DFT results

Task: estimate the transition-state theory on PBEsol result for an isolated Sb adatom at the A-type step (square microfacet) of Hf(0001) (remark: the same calculation in r2SCAN+rVV10 missed its lab check on barriers).
Answer: Γ_edge per path for hops along the step foot at 25 °C 7.3e+06 s⁻¹, Γ_edge per path for hops along the step foot at 100 °C 8.7e+07 s⁻¹, Γ_edge per path for hops along the step foot at 250 °C 1.5e+09 s⁻¹ and Γ_edge per path for hops along the step foot at 400 °C 7.2e+09 s⁻¹

Q: What does transition-state theory on RPBE with r²SCAN+rVV10's prefactor give for an isolated Sn adatom at the A-type step (square microfacet) of Cu(111) (remark: the same calculation in r2SCAN+rVV10 missed its lab check on barriers)?
A: The Γ_edge per path for hops along the step foot at 25 °C is 6.3e+08 s⁻¹, the Γ_edge per path for hops along the step foot at 100 °C is 3.2e+09 s⁻¹, the Γ_edge per path for hops along the step foot at 250 °C is 2e+10 s⁻¹ and the Γ_edge per path for hops along the step foot at 400 °C is 5.6e+10 s⁻¹.

Task: estimate the transition-state theory on r²SCAN+rVV10 result for an isolated Pd adatom at the B-type step (triangular microfacet) on Al(111) (remark: this method missed its lab check on barriers; the adatom is metastable, as it's lower once it enters or rearranges the surface).
Answer: Γ_edge per path for hops along the step foot at 25 °C 75 s⁻¹, Γ_edge per path for hops along the step foot at 100 °C 9700 s⁻¹, Γ_edge per path for hops along the step foot at 250 °C 2.4e+06 s⁻¹ and Γ_edge per path for hops along the step foot at 400 °C 5.3e+07 s⁻¹

Q: What does transition-state theory on RPBE give for a single Bi adatom at an A step (with a square microfacet) of Ni(111) (remark: the same calculation in r2SCAN+rVV10 missed its lab check on barriers)?
A: The Γ_edge per path for hops along the step foot at 25 °C is 4.3e+07 s⁻¹, the Γ_edge per path for hops along the step foot at 100 °C is 3.6e+08 s⁻¹, the Γ_edge per path for hops along the step foot at 250 °C is 4e+09 s⁻¹ and the Γ_edge per path for hops along the step foot at 400 °C is 1.5e+10 s⁻¹.

Task: estimate the transition-state theory on r²SCAN+rVV10 with PBEsol's prefactor result for an isolated Sb adatom at the B-type step (triangular microfacet) on Pd(111) (remark: this method missed its lab check on barriers; the slab's magnetism may be an artefact).
Answer: Γ_edge per path for hops along the step foot at 25 °C 59 s⁻¹, Γ_edge per path for hops along the step foot at 100 °C 7700 s⁻¹, Γ_edge per path for hops along the step foot at 250 °C 2e+06 s⁻¹ and Γ_edge per path for hops along the step foot at 400 °C 4.3e+07 s⁻¹

Q: What does transition-state theory on RPBE with PBEsol's prefactor give for a single adatom of Ru at a step of type A (square microfacet) on Ru(0001), its edge row having Co in every third site (remark: the same calculation in r2SCAN+rVV10 missed its lab check on barriers; functionals disagree on its spin; the added element's arrangement is assumed)?
A: The Γ_edge per path for hops along the step foot at 25 °C is 4.9e-09 s⁻¹, the Γ_edge per path for hops along the step foot at 100 °C is 8.8e-05 s⁻¹, the Γ_edge per path for hops along the step foot at 250 °C is 6.2 s⁻¹ and the Γ_edge per path for hops along the step foot at 400 °C is 3000 s⁻¹.

Task: estimate the transition-state theory on PBEsol with r²SCAN+rVV10's prefactor result for a single Bi atom adsorbed at a close-packed step of Pt(100) (remark: the same calculation in r2SCAN+rVV10 missed its lab check on barriers).
Answer: Γ_edge per path for hops along the step foot at 25 °C 5200 s⁻¹, Γ_edge per path for hops along the step foot at 100 °C 280000 s⁻¹, Γ_edge per path for hops along the step foot at 250 °C 2.6e+07 s⁻¹ and Γ_edge per path for hops along the step foot at 400 °C 3.2e+08 s⁻¹

Q: What does transition-state theory on PBEsol with r²SCAN+rVV10's prefactor give for a single Pd atom adsorbed at a close-packed step of Mo(110) (remark: the same calculation in r2SCAN+rVV10 missed its lab check on barriers)?
A: The Γ_edge per path for hops along the step foot at 25 °C is 3.1e+06 s⁻¹, the Γ_edge per path for hops along the step foot at 100 °C is 4.5e+07 s⁻¹, the Γ_edge per path for hops along the step foot at 250 °C is 9.4e+08 s⁻¹ and the Γ_edge per path for hops along the step foot at 400 °C is 5.1e+09 s⁻¹.

Task: estimate the transition-state theory on r²SCAN+rVV10 result for an isolated Mg adatom at the B-type step (triangular microfacet) on Ag(111) (remark: this method missed its lab check on barriers).
Answer: Γ_edge per path for hops along the step foot at 25 °C 1.1e+09 s⁻¹, Γ_edge per path for hops along the step foot at 100 °C 5.2e+09 s⁻¹, Γ_edge per path for hops along the step foot at 250 °C 3.1e+10 s⁻¹ and Γ_edge per path for hops along the step foot at 400 °C 8.2e+10 s⁻¹

Task: estimate the transition-state theory on r²SCAN+rVV10 with PBEsol's prefactor result for an isolated Pt adatom at the A-type step (square microfacet) of Rh(111) (remark: this method missed its lab check on barriers; the slab's magnetism may be an artefact).
Answer: Γ_edge per path for hops along the step foot at 25 °C 18 s⁻¹, Γ_edge per path for hops along the step foot at 100 °C 3300 s⁻¹, Γ_edge per path for hops along the step foot at 250 °C 1.3e+06 s⁻¹ and Γ_edge per path for hops along the step foot at 400 °C 3.4e+07 s⁻¹

Task: estimate the transition-state theory on RPBE with r²SCAN+rVV10's prefactor result for a single Hf adatom at a close-packed step of Ir(100) (remark: the same calculation in r2SCAN+rVV10 missed its lab check on barriers).
Answer: Γ_edge per path for hops along the step foot at 25 °C 6.1 s⁻¹, Γ_edge per path for hops along the step foot at 100 °C 1400 s⁻¹, Γ_edge per path for hops along the step foot at 250 °C 640000 s⁻¹ and Γ_edge per path for hops along the step foot at 400 °C 1.9e+07 s⁻¹

Q: What does transition-state theory on RPBE with PBEsol's prefactor give for an isolated Al adatom at the A-type step (square microfacet) of Ti(0001) (remark: the same calculation in r2SCAN+rVV10 missed its lab check on barriers)?
A: The Γ_edge per path for hops along the step foot at 25 °C is 3.1e+06 s⁻¹, the Γ_edge per path for hops along the step foot at 100 °C is 5.3e+07 s⁻¹, the Γ_edge per path for hops along the step foot at 250 °C is 1.4e+09 s⁻¹ and the Γ_edge per path for hops along the step foot at 400 °C is 8.4e+09 s⁻¹.

Task: estimate the transition-state theory on RPBE with PBEsol's prefactor result for a single Ti atom adsorbed at a close-packed step of V(110) (remark: the same calculation in r2SCAN+rVV10 missed its lab check on barriers).
Answer: Γ_edge per path for hops along the step foot at 25 °C 1.2e+09 s⁻¹, Γ_edge per path for hops along the step foot at 100 °C 5.4e+09 s⁻¹, Γ_edge per path for hops along the step foot at 250 °C 3.2e+10 s⁻¹ and Γ_edge per path for hops along the step foot at 400 °C 8.4e+10 s⁻¹

Task: estimate the transition-state theory on RPBE with r²SCAN+rVV10's prefactor result for an isolated Ag adatom at the B-type step (triangular microfacet) on Zn(0001) (remark: the same calculation in r2SCAN+rVV10 missed its lab check on barriers).
Answer: Γ_edge per path for hops along the step foot at 25 °C 7.5e+07 s⁻¹, Γ_edge per path for hops along the step foot at 100 °C 5.7e+08 s⁻¹, Γ_edge per path for hops along the step foot at 250 °C 5.8e+09 s⁻¹ and Γ_edge per path for hops along the step foot at 400 °C 2.1e+10 s⁻¹

Q: What does transition-state theory on PBEsol give for a single Zn atom adsorbed at a close-packed step of Ta(110) (remark: the same calculation in r2SCAN+rVV10 missed its lab check on barriers)?
A: The Γ_edge per path for hops along the step foot at 25 °C is 9.1e+07 s⁻¹, the Γ_edge per path for hops along the step foot at 100 °C is 6.8e+08 s⁻¹, the Γ_edge per path for hops along the step foot at 250 °C is 6.8e+09 s⁻¹ and the Γ_edge per path for hops along the step foot at 400 °C is 2.4e+10 s⁻¹.